Computed values

## polar orthorhombic (Pca21) ZrO2 with Sc on 3.12% of the cation sites and Ta on 3.12% of the cation sites, stress-free, one quasi-random Zr30ScTaO64 cell
r2SCAN+rVV10 results
remark: not checked against measurements
lattice parameter a: 5.264 Å
unit-cell edge b: 5.053 Å
lattice parameter c: 5.076 Å

## hydroxyl-terminated anatase TiO2(001) (4.7 μ1-OH nm⁻²) after HF adsorption at 4.7 nm⁻², surface unit cell of 1.28 nm²
r2SCAN+rVV10 results
remark: a rebuilt layer, which a real surface needn't reach
vacuum level shift relative to the unmodified surface, referenced to the electrostatic potential deep in the slab: -0.40 eV

## H-adsorbed Al(100) (θ = 12.6 H/nm², initially adsorbate-free surface), surface unit cell of 1.27 nm²
rev-vdW-DF2//r2SCAN+rVV10 results
remark: r2SCAN+rVV10 missed its lab check on level shifts
work function Φ: 4.34 eV
Δφ vs. the unmodified surface: -0.10 eV

## 4H-SiC, Co incorporated on the C sublattice (Co_C), polytype 4H, site C(k), defect charge +1, Co relaxed off-site (akin to interstitial + adjacent vacancy), scattering by free carriers excluded, direction-averaged
r2SCAN + T-matrix and Boltzmann transport results
remark: this method missed its lab check on dopants that give free carriers; the defect's scattering is probably a little low
defect concentration for a 10% reduction in lattice thermal conductivity at 300 K: 2.1e+18 cm^-3
defect concentration for a 50% reduction in lattice thermal conductivity at 300 K: 3.2e+19 cm^-3

## one Hf atom on free-standing monolayer 1H-MoS2 with one S vacancy in the upper face, where it lands from below
r2SCAN+rVV10 results
remark: this method missed its lab check
height above the mid-plane of the sheet: -2.77 Å

## gas-phase oxygen transfer Ir(acac)(CO) + N2O → IrO(acac)(CO) + N2, acac: acetylacetonate
PBE0-D3(BJ)//ωB97X-D3(BJ) results
remark: the same calculation in ωB97M-V missed its lab check on activation energies; strong spin-orbit coupling is left out
ΔH‡(298 K) relative to separated reactants on the singlet surface: 19.3 kJ/mol

## H-terminated Si(001)-(2×1) with nonrebonded SB steps, reaction Ge2H6(g) + H* → GeH3* + GeH4(g) (exchange with a surface group; the molecule's Ge atom gives one of its own H atoms to the leaving group, and takes the surface's) at a surface Si atom at a step's edge, surface cell area 4.73 nm²
transition-state theory on rev-vdW-DF2//r2SCAN+rVV10 results
remark: not checked against measurements
base-10 logarithm of the rate constant (s⁻¹) at 800 °C, with the adsorbed state as the initial state: 7.1

## the reaction Rh(cyclo[C(CH2)CHCHCHCH])* → Rh* + cyclo[C(CH2)CHCHCHCH]* on Rh(211)
harmonic transition-state theory on rev-vdW-DF2 results
remark: this method missed its lab check on barriers
log₁₀ of the forward rate constant kf (s⁻¹) at 200 °C: 7.8
log₁₀ of the forward rate constant kf (s⁻¹) at 300 °C: 8.7
log₁₀ of the forward rate constant kf (s⁻¹) at 400 °C: 9.3
log10(k_rev/s⁻¹) at 300 °C, per site at unit coverages: 9.7

## the gas-phase reaction Mo(OEt)4 → MoH(OEt)3 + MeCHO
ωB97M(2)//PBE0-D3(BJ) results
remark: not checked against measurements
reaction enthalpy ΔHr at T = 298 K: 124.5 kJ/mol

## HCl* → Cl* + H* on Ru(0001)
harmonic transition-state theory on optB88-vdW//rev-vdW-DF2 results
remark: the same calculation in rev-vdW-DF2 missed its lab check on barriers; no saddle was found on the path
log₁₀ of the forward rate constant kf (s⁻¹) at 200 °C: 12.3
log₁₀ of the forward rate constant kf (s⁻¹) at 300 °C: 12.5
log₁₀ of the forward rate constant kf (s⁻¹) at 400 °C: 12.7
log10(k_rev/s⁻¹) at 300 °C, per site at unit coverages: -2.8
reactive sticking coefficient at 300 °C (log10): 0.0

## amorphous ternary oxide containing gallium and zinc in a mole ratio of 1 to 5, Zn atom (neighbours O at 1.93, 1.93 and 2.01 Å; H at 1.78 Å; nearest metal Zn at 2.71 Å; 1.78 Å from the defect) at an O vacancy holding one H (charge +1; as H on metal; the missing O was bonded to 4 Zn; nearest metals Zn at 1.8 Å, Zn at 1.9 Å, Zn at 1.9 Å, Zn at 2.7 Å and Ga at 3.8 Å)
r2SCAN ΔSCF results
remark: not checked against measurements; a learned potential made the glass; without the cell's charged background, about 0.2 eV higher per unit of positive charge
Zn 2p BE shift vs. mean Zn BE of the defect-free film: 0.51 eV

## hexagonal HfB2 (space group P6/mmm, #191), Cu diffusion by exchange with a vacancy, on the Hf sublattice, in a pair with one Hf vacancy
r²SCAN results
remark: this method missed its lab check; may not be converged with the cell's size; an upper bound
activation energy of diffusion at a fixed vacancy concentration: 4.68 eV

## amorphous SiO2 with 4.1 OH per nm², reaction O-H* + RuO4 → O-RuO3(OH)* at a full inhibitor layer of octylphosphonic acid (bound by OctPO3H2 + OH* → PC8H18O3* + H2O; 4.1 per nm²), less one molecule per cell,, 1.45 nm² cell
rev-vdW-DF2//r2SCAN+rVV10 results
remark: not checked against measurements; an unconfirmed saddle; one patch of a glass that a learned potential made; the reference layer relaxed to a lower form; the slab has a lower form
ΔE‡ relative to the separated reactants: 1.07 eV
energy barrier with respect to the adsorbed state: 1.54 eV
change in transition-state energy on inhibition, inhibited minus uninhibited, most favourable site on each surface: 0.36 eV

## single N-for-O substitution in an amorphous oxide with cation composition In:Ga:Zn = 1:4:1, O site, originally CN = 3 with r(O–Ga) = 1.80, 1.81, 2.03 Å
DD-PBE0 results
remark: a learned potential made the glass; not checked against measurements, and a related check on crystals missed; one site in one model; includes a lasting rearrangement of the glass
(+1/-1) level's depth below the conduction band minimum: 1.09 eV
(+1/-1) level relative to the valence band maximum: 2.87 eV

## AlN (space group P63mc), wurtzite structure, in shear on (0001) along [1-100], other stresses relaxed
RPBE results
Cauchy shear stress at 21% shear strain: 17.7 GPa
Cauchy shear stress at 24.5% shear strain: 19.0 GPa
Cauchy shear stress at 28% shear strain: 19.6 GPa
Cauchy shear stress at 31.5% shear strain: 19.5 GPa
Cauchy shear stress at 35% shear strain: 17.5 GPa

## o-ZrO2 (Pca2₁, polar), film constrained in plane to the (001) net of the polar phase, biaxially strained by -3%, in its own energetically favored orientation
r²SCAN results
remark: not checked against measurements
ΔE relative to the polar Pca2_1 film: -62.1 meV per formula unit

## single N-for-O substitution in an amorphous oxide with cation composition In:Ga:Zn = 1:3:2, O site, originally CN = 3 with r(O–Ga) = 1.85, 1.87, 1.89 Å
HSE06 results
remark: a learned potential made the glass; not checked against measurements, and a related check on crystals missed; a single hole may be bound too weakly; one site in one model
effective two-electron correlation energy (U_eff): -0.04 eV

## pristine hexagonal La2O3(0001), surface O atom (bonded to 6 La; 1.9 Å below the adsorbate-free surface's top heavy atom) beside the adsorbed product of the step Hf(NMe2)4 → Hf(NMe2)3* + NMe2*, 0.83 nm⁻² coverage
HSE06 ΔSCF on r2SCAN+rVV10 geometries results
remark: its lab check passed, but had no case like this; the substrate's O line converged slowly; the product may have lower forms; a little less sure, as it converged slowly
XPS chemical shift of O 1s from the substrate component: -0.19 eV

## pristine tungsten (110) substrate, surface W atom (bonded to H and 10 W, and to S of the adsorbate; level with the adsorbate-free surface's top heavy atom) beside reacted BuSH (split into C4H9S (on W) and H (on W)), 0.88 nm⁻² coverage
PBEsol ΔSCF on r2SCAN+rVV10 geometries results
remark: its lab check passed, but had no case like this; other products may be lower
EB(W 4f7/2) (EF = 0, calibrated to one experimental line): 31.27 eV
XPS chemical shift of W 4f7/2 from the substrate component: -0.13 eV

## Cr3Si-type Mo3Pt, cell and coordinates from the r²SCAN meta-GGA
r²SCAN results
remark: the lattice has imaginary phonons at 295 K in one or more functionals
G/A (ballistic) across (001): 0.730 ×10¹⁵ S/m²
G/A (ballistic) across (110): 0.799 ×10¹⁵ S/m²
G/A (ballistic) across (111): 0.839 ×10¹⁵ S/m²

## H loss from SiH4* to form SiH3* and H* on the Si-terminated (111) facet of C54-type TiSi2 already bearing 17.6 Ti adatoms per nm², 1.36 nm² surface supercell
RPBE//rev-vdW-DF2 results
remark: the program warned about an electronic state; the saddle is mainly another motion than the bond's breaking
apparent activation energy relative to the gas-phase reactant: 0.01 eV

## adsorbed HCHO on Mo(110)
r2SCAN+rVV10//rev-vdW-DF2 results
remark: the same calculation in rev-vdW-DF2 missed its lab check
chemisorption or physisorption energy (negative if bound): -2.68 eV
formation energy (gas-phase references: CH4, H2O, H2): -0.07 eV

## ZnO, Mn in an interstitial position (Mn_i)
r²SCAN results
nearest-neighbor Mn-O distance (charge state +4): 1.80 Å
nearest-neighbor Mn-O distance (charge state +3): 1.91 Å
nearest-neighbor Mn-O distance (charge state +2): 1.96 Å

## hydroxylated α-Al2O3(0001), with 5.1 terminal OH and 5.1 bridging OH per nm², etch step *Al + *OH + HF(g) → *Al-F + H2O(g) (HF turning OH into H2O), surface unit cell of 1.37 nm²
r2SCAN+rVV10 results
remark: not checked against measurements
pre-reaction adsorption energy, negative for a bound state: -0.92 eV
ΔE (separated reactants → separated products): -0.53 eV
reaction energy before product desorption, relative to the separated reactants: -1.50 eV
desorption energy of the gaseous reaction product: 0.97 eV

## amorphous InGaZnO4 with 6.9 OH groups/nm², surface O atom (bonded to H and In; donating an H bond to O; 0.4 Å above the adsorbate-free surface's top heavy atom) beside intact adsorbed SiMe2(NMe2)2, 0.86 nm⁻² coverage
PBEsol ΔSCF on r2SCAN+rVV10 geometries results
remark: its lab check passed, but had no case like this; one small patch, and a learned potential made the glass; the surface is metastable, as it has a lower form; a bond of the surface opens
O 1s binding energy (referenced to the vacuum level of the adsorbate-free surface, calibrated to one measured line): 534.88 eV
XPS chemical shift of O 1s from the substrate component: 0.23 eV

## gaseous SnF4(NH3), name: amminetetrafluorotin
B2GP-PLYP-D3(BJ)//ωB97X-D3(BJ) results
remark: not checked against measurements
vertical ionization energy: 13.37 eV
adiabatic ionization potential (cation consists of loosely bound fragments): 10.66 eV
vertical electron affinity (VEA): 0.50 eV
adiabatic electron affinity: 1.45 eV
vertical electron detachment energy of the anion: 2.99 eV

## wz-GaN:Zn,Ge with 4.17% Zn and 4.17% Ge as percentages of all cation sites, fully relaxed, single Ga44Zn2Ge2N48 SQS
r²SCAN results
remark: not checked against measurements
static dielectric constant perpendicular to c at fixed strain: 9.72
static relative permittivity εr along c at constant strain: 10.75

## hydrogenated amorphous SiC with 42 atomic percent hydrogen (simulated as Si40C44H60), reaction Si-Si + HCl → Si-Cl + H-Si of one molecule with one Si-Si bond, breaking one 2.4 Å bond picked to give a low-energy transition state, where the target Si bonds to 3 C and 1 Si and the outgoing Si to 3 C and 1 Si, making angles of 96°, 101° and 118° with the bond being broken
PBE0-D3(BJ) on r2SCAN+rVV10 geometries results
remark: the glass is a bond-switching model
calculated band gap Eg at Γ of the pristine host (no molecule present): 4.32 eV
calculated HOMO–LUMO gap of the reactant-complex cell at Γ: 4.32 eV
calculated Eg (Γ point, TS): 4.33 eV
calculated Γ-point electronic gap of the cell in the reaction's final state: 4.23 eV

## tetragonal LuOs2Si2 (space group I4/mmm, #139)
r²SCAN results
remark: not checked against measurements
G/A (ballistic) across (001): 0.689 ×10¹⁵ S/m²
G/A (ballistic) across (100): 0.596 ×10¹⁵ S/m²
G/A (ballistic) across (110): 0.565 ×10¹⁵ S/m²
G/A (ballistic) across (101): 0.621 ×10¹⁵ S/m²
G/A (ballistic) across (111): 0.574 ×10¹⁵ S/m²
orientation-averaged ballistic conductance per unit area: 0.633 ×10¹⁵ S/m²

## O vacancy near an interface of the Hf0.5Zr0.5O2/SiO2/Si(001) stack, 4.7 Å into the amorphous Hf0.5Zr0.5O2 from interface 3, the second interface of SiO2 with Hf0.5Zr0.5O2, at a site bonded to 2 Hf + 1 Zr
HISS results
remark: one site in one model; the glass itself may hold the carrier; includes a wider rearrangement of the stack; not converged with the cell's size; a lower structure may be missing; the same calculation in HSE06 missed its lab check
(+2/0) charge transition level above the Si VBM: 1.17 eV

## NiSi (space group Pnma), Au on Ni's site, rich limits set by the pure elements or spontaneous vacancies, ignoring other compounds
optB86b-vdW on r2SCAN geometries results
remark: not checked against measurements
solution energy of Au under Ni-rich conditions, relative to bulk Au: 1.77 eV
solution energy of Au under Si-rich conditions, relative to bulk Au: 0.79 eV

## isolated Cu adatom on Cu(100) with 0.25 ML of Zn substituted into the surface layer
PBEsol results
remark: the same calculation in r2SCAN+rVV10 missed its lab check on metal adatoms; the added element's arrangement is assumed
adsorption energy relative to the free atom (negative = bound): -3.298 eV